DFT results

Q: What does DFT (PBE) give for AlInN₆Sc₄ (C2, monoclinic)?
A: The mean atomic volume is 11.3 A^3/atom.

Task: estimate the DFT (PBEsol) result for the (11-20) surface of MoP (P-6m2) (11.3 Å film) (remark: doubtful: it includes the strain energy of another functional's geometry).
Answer: E_surf 2.69 J/m2

Task: estimate the PBE+D3(BJ) result for Mo₂S₇SeW₂ (Pm, monoclinic).
Answer: average spacing between adjacent layers 6.077 angstrom

Task: estimate the DFT (LDA) result for the Al₃As₃Bi₂Ga₃Sb(010) surface (Cm, monoclinic) (19.2 Å thick layer).
Answer: electron affinity χ 4.19 eV

Task: estimate the DFT (PBE) result for the (0001) surface of ReFe3 (P63/mmc) (4.0 Å film) (remark: doubtful).
Answer: density of states within about 0.2 eV of the Fermi energy 1.734 states/eV per atom

Q: What does DFT (PBE) give for a neutral selenium vacancy (VSe) (site 1 of 3) in SeTeZn₂ (P3m1, trigonal) (calculated in a cell of 36 atoms)?
A: The avg. 1NN radial relaxation around the defect (+ outward, − inward) is 0.008 angstrom and the largest displacement of a host atom is 1.017 angstrom.

Experimentally, Co2LaP2 (I4/mmm) has a saturation moment per atom of 0.16 μB.
Task: estimate the DFT (r2SCAN) result for ThCr2Si2-type Co₂LaP₂.
Answer: net magnetic moment μ 0.23 μB/atom

Q: What does DFT (PBE) give for substitutional manganese on the molybdenum site (Mn(Mo)) in MoO₂V (P-3m1, trigonal) (11.1% Mn substitution)?
A: The unit-cell edge length a is 2.730 angstrom, the unit-cell parameter c is 5.962 angstrom and the average bond length at the dopant site (6 nearest neighbors) is 2.258 angstrom.